Computed values

rev-vdW-DF2 gives the band of the O-H stretch of OH bonded to Hf (the 3rd highest in wavenumber of 3 such; one mode per cell) at the reacting site before the step Hf-O-H* + Zr(NMe2)4 → Hf-O-Zr(NMe2)3* + HNMe2 (earlier: HfCl4 binds at O-H and loses Cl as HCl, then H2O replaces the grafted group's Cl with OH, releasing HCl (three times)) on hydroxylated α-cristobalite SiO₂(101) (single silanols, 4.9 OH/nm²) (in-plane cell area of 1.6 nm²) (remark: not checked against measurements) an IR band intensity per simulation cell (electric field along the surface normal) of 19 km/mol.